| Compound | Space group | Case | Method | Remark | m<sub>e</sub>* [mₑ] |
|---|---|---|---|---|---|
| In2AlGaO6 | Cm | - | PBEsol | - | 0.25 |
| Y2ScIn3N6 | C2 | +1.6% uniaxial strain along [001] | PBEsol | - | 0.17 |
| TiSn<sub>3</sub>S<sub>3</sub>Se<sub>5</sub> | P3m1 | +0.5% (0001) biaxial strain | vdW-DF-cx | doubtful: the gap is so narrow that the bands may be inverted | 0.74 |
| Sr<sub>2</sub>HfZrO<sub>6</sub> | P4/mmm | - | WC | - | 0.47 |
| Al2TaNbO8 | Cm | -3% biaxial strain in the (001) plane | r2SCAN | doubtful | 3.48 |
| wolframite InTaO<sub>4</sub> | - | - | r2SCAN | - | 1.05 |
| YSc<sub>2</sub>Ga<sub>3</sub>N<sub>6</sub> | Cm | - | LDA | - | 0.51 |
| NaLaZr<sub>2</sub>O<sub>6</sub> | Amm2 | - | revPBE | doubtful | 0.82 |
| SnLaSbTe4 | - | sheet | PBE | - | 0.32 |
| Ba<sub>2</sub>SnTiO<sub>6</sub> | P4/mmm | at 4 GPa | MS2 | doubtful | 0.70 |
| In<sub>2</sub>SnO<sub>5</sub> | Pnma | - | r2SCAN | - | 0.22 |
| TaSbO<sub>5</sub> | I4mm | at 5 GPa | LAK | - | 0.88 |